Calculated properties

bare TiN(100), reaction [C5H7O2]* + Ru(chd)(CO)3 → [C5H7O2]Ru(chd)(CO)2* + CO (Ru(chd)(CO)3 = tricarbonyl(1,3-cyclohexadiene)ruthenium) at a full inhibitor layer of acetylacetone (enol) (bound by Hacac → C5H7O2* + ½ H2; 3.4 per nm²), 1.78 nm² cell, gas at 10 Pa
functional: transition-state theory on optB88-vdW//r2SCAN+rVV10
remark: not checked against measurements; a structure isn't fully relaxed; from a constrained structure, not a true saddle; its electronic state is in doubt; with estimated vibrations
log10 of the rate constant from the adsorbed state in s⁻¹ at 250 °C: -42.5

amorphous WO3 slab with a surface OH density of 4.1 per nm², modeling the native oxide on tungsten, reaction O-H* + MoOCl4 → O-MoCl4(OH)*, 1.46 nm² periodic slab, gas held at 10 Pa
functional: transition-state theory on optB88-vdW//r2SCAN+rVV10
remark: r2SCAN+rVV10 missed its lab check on sticking probabilities; one patch of a glass that a learned potential made; other bonds change too; the saddle may be that of another motion; with estimated vibrations
log10 of the rate constant from the adsorbed state in s⁻¹ at 250 °C: 3.6

amorphous Al2O3 surface with an OH density of 7.2 nm⁻², reaction O-[C3H9Si]* + MoO2Cl2 → O-MoOCl2(O[C3H9Si])* at a full inhibitor layer of (diethylamino)trimethylsilane (bound by SiMe3(NEt2) + H* → SiC3H9* + C4H11N; 2.7 per nm²), 1.11 nm² periodic slab, gas held at 10 Pa
functional: transition-state theory on ωB97M-V//r2SCAN+rVV10
remark: not checked against measurements; one patch of a glass that a learned potential made; the slab has a lower form; with estimated vibrations
log10 of the rate constant from the adsorbed state in s⁻¹ at 400 °C: 2.0

clean Cu(111) surface, reaction HfCp(NMe2)3 → Hf(C5H5)(NMe2)2* + NMe2* (HfCp(NMe2)3 = (cyclopentadienyl)tris(dimethylamido)hafnium) at a full inhibitor layer of acetic acid (bound by AcOH → C2H3O2* + ½ H2; 6.7 per nm²), less one molecule per cell,, 1.48 nm² periodic slab, gas held at 10 Pa
functional: transition-state theory on optB88-vdW//r2SCAN+rVV10
remark: not checked against measurements; a surface atom is drawn up, over an unknown barrier; from a constrained structure, not a true saddle; the inhibitors move aside, over an unknown barrier; with estimated vibrations
log10 of the rate constant from the adsorbed state in s⁻¹ at 250 °C: -0.7

amorphous SiO2 after drying, with exposed, strained Si and a free OH coverage of 1.4 per nm², reaction O-H* + PCl3 → O-PCl2* + HCl, 1.45 nm² periodic slab, gas held at 10 Pa
functional: transition-state theory on rev-vdW-DF2//r2SCAN+rVV10
remark: this method missed its lab check on sticking probabilities; one patch of a glass that a learned potential made; the slab has a lower form; with estimated vibrations
log10 of the rate constant from the adsorbed state in s⁻¹ at 250 °C: -0.6

bare Ru(0001), reaction Hf(OtBu)4 → Hf(OtBu)3* + OtBu* (Hf(OtBu)4 = tetrakis(tert-butoxo)hafnium) at a full inhibitor layer of (dimethylamino)trimethylsilane (bound by SiMe3(NMe2) → SiC5H14N* + ½ H2; 1.9 per nm²), 1.57 nm² cell, gas at 10 Pa
functional: transition-state theory on optB88-vdW//r2SCAN+rVV10
remark: not checked against measurements; from a constrained structure, not a true saddle; the inhibitors move aside, over an unknown barrier; with estimated vibrations
log10 of the rate constant from the adsorbed state in s⁻¹ at 250 °C: -14.9

bare Mo(110), reaction [C4H9S]* + Mo(PhEt)2 → [C4H9S]Mo(PhEt)* + PhEt (Mo(PhEt)2 = bis(ethylbenzene)molybdenum) at a full inhibitor layer of butanethiol (bound by BuSH → C4H9S* + ½ H2; 5.9 per nm²), 1.54 nm² cell, gas at 10 Pa
functional: transition-state theory on rev-vdW-DF2//r2SCAN+rVV10
remark: not checked against measurements; from a constrained structure, not a true saddle; its electronic state is in doubt; with estimated vibrations
log10 of the rate constant from the adsorbed state in s⁻¹ at 250 °C: -66.0

Si(110) slab with one H adsorbed on each Si atom of the top layer, reaction AsH3 → AsH2* + H* (opening one of the surface's Si-Si bonds), 1.25 nm² periodic slab, gas held at 10 Pa
functional: transition-state theory on rev-vdW-DF2//r2SCAN+rVV10
remark: this method missed its lab check on sticking probabilities; with estimated vibrations
log10 of the rate constant from the adsorbed state in s⁻¹ at 250 °C: -8.4